Computed values

hybrid DFT (HSE06) run on layer-ordered wurtzite AlN with In on 25% of cation sites, filling one basal plane after the next adjacent one, relaxed lattice, Al₃₆In₁₂N₄₈ simulation cell (remark: the same calculation in r2SCAN+rVV10 missed its lab check) finished: kt² = 4.4 %
DFT (LDA) run on wurtzite-structure AlN containing 16.7 at.% calcium and 16.7 at.% silicon relative to total cations, (0001) epitaxial film, +2% biaxial strain, alloy modeled by one Al₃₂Ca₈Si₈N₄₈ SQS (remark: the same calculation in r2SCAN+rVV10 missed its lab check) finished: kt² = 10.6 %
r2SCAN+rVV10 run on wurtzite AlN with Ca on 8.33% of the cation sites and Si on 8.33% of the cation sites, (0001) film at +3% biaxial strain, one quasi-random Al40Ca4Si4N48 cell (remark: this method missed its lab check) finished: kt² = 15.5 %
DFT-PBEsol run on wurtzite GaN with Ca on 16.7% of the cation sites and Nb on 8.33% of the cation sites, stress-free, one quasi-random Ga36Ca8Nb4N48 cell (remark: not checked against measurements) finished: kt² = 3.8 %
hybrid DFT (HSE06) run on wurtzite-structure AlN containing 8.33 at.% lithium and 16.7 at.% silicon relative to total cations, zero external stress, random alloy modelled by one Al₃₆Si₈Li₄N₄₈ SQS (remark: the same calculation in r2SCAN+rVV10 missed its lab check) finished: kt² = 6.2 %
r2SCAN+rVV10 run on wurtzite-structure Al₀.₆₇Sc₀.₃₃N containing 4.17 at.% zinc and 4.17 at.% hafnium relative to total cations, zero external stress, random alloy modelled by one Al₂₈Sc₁₆Hf₂Zn₂N₄₈ SQS (remark: this method missed its lab check) finished: kt² = 23.8 %
r2SCAN+rVV10 run on wurtzite GaN with Li on 4.17% of the cation sites and Zr on 8.33% of the cation sites, stress-free, one quasi-random Ga42Zr4Li2N48 cell (remark: not checked against measurements) finished: kt² = 3.3 %
DFT-PBEsol run on wurtzite-structure GaN containing 8.33 at.% magnesium and 8.33 at.% zirconium relative to total cations, (0001) epitaxial film, +2% biaxial strain, alloy modeled by one Ga₄₀Mg₄Zr₄N₄₈ SQS (remark: not checked against measurements) finished: kt² = 7.0 %
DFT (LDA) run on wurtzite AlN with Ca on 16.7% of the cation sites and Zr on 16.7% of the cation sites, stress-free, one quasi-random Al32Ca8Zr8N48 cell (remark: the same calculation in r2SCAN+rVV10 missed its lab check) finished: kt² = 14.6 %
hybrid DFT (HSE06) run on Al-doped wurtzite Zn₀.₆₇Mg₀.₃₃O with Al on 4.17% of cation sites and charge-compensating vacancies on 2.08% of cation sites, zero external stress, random alloy modelled by one Zn₂₉Mg₁₆Al₂O₄₈ SQS (remark: not checked against measurements) finished: kt² = 11.5 %
DFT (r2SCAN) run on wurtzite GaN with Sr on 12.5% of the cation sites and Zr on 12.5% of the cation sites, stress-free, one quasi-random Ga36Sr6Zr6N48 cell (remark: not checked against measurements) finished: kt² = 2.6 %
DFT (r2SCAN) run on yttrium-doped wurtzite Al₀.₆₇Sc₀.₃₃N (16.7% of cation sites), (0001) epitaxial film, -3% biaxial strain, alloy modeled by one Al₂₄Sc₁₆Y₈N₄₈ SQS (remark: the same calculation in r2SCAN+rVV10 missed its lab check) finished: kt² = 12.2 %
DFT-PBEsol run on wurtzite-structure Al₀.₆₇Sc₀.₃₃N containing 8.33 at.% calcium and 8.33 at.% hafnium relative to total cations, zero external stress, random alloy modelled by one Al₂₄Sc₁₆Hf₄Ca₄N₄₈ SQS (remark: the same calculation in r2SCAN+rVV10 missed its lab check; functionals disagree widely) finished: kt² = 42.1 %
DFT-PBEsol run on lutetium-doped wurtzite GaN (8.33% of cation sites), (0001) epitaxial film, -3% biaxial strain, alloy modeled by one Ga₄₄Lu₄N₄₈ SQS (remark: not checked against measurements) finished: kt² = 0.5 %
DFT (r2SCAN) run on scandium-doped wurtzite AlN (50% of cation sites), (0001) epitaxial film, -1% biaxial strain, alloy modeled by one Al₂₄Sc₂₄N₄₈ SQS (remark: the same calculation in r2SCAN+rVV10 missed its lab check) finished: kt² = 31.5 %
DFT (r2SCAN) run on w-AlN with 6.25% O on the anion sublattice and 2.08% compensating vacancies on the cation sublattice, epitaxial (0001) film, in-plane biaxial strain of +1%, Al₄₇N₄₅O₃ supercell (remark: the same calculation in r2SCAN+rVV10 missed its lab check) finished: kt² = 8.5 %